First-principles data

crystal, space group, system, functional, remark, result
BaSr₂Mn₂O₈, R3m, -, DFT (r2SCAN), -, highest zone-centre vibration of the computed cell 882.5 cm⁻¹; largest spin moment on one atom 1.540 μB
InAl₂N₃, Imm2, -0.5% isotropic strain within the (010) plane, hybrid DFT (HSE06), -, calculated band gap 2.95 eV
Y₃Zn₂CdIn₆, C2/m, uniaxial strain ∥ [010]: +2%, DFT (r2SCAN), -, volume 23.2 Å³/atom
Ge₂ClF₅, I4mm, -, evGW0@PBEsol, -, calculated band gap 5.59 eV
V₂Au, C2/m, "uniaxially strained by -2.4% along [001], zero transverse strain", optB86b-vdW, -, density of states within about 0.2 eV of the Fermi level 1.005 states/eV per atom
Sc₃TlIn₂Te₆, C2/m, -, BEEF-vdW, -, formation energy -0.89 eV/atom
Cu2ZrAs2, P-3m1, -, DFT (LDA), -, formation energy -0.50 eV/atom
Ta₂CrRu, P4/mmm, -, SevenNet-0 (machine-learned potential), without LO-TO splitting, highest zone-center phonon 186 cm-1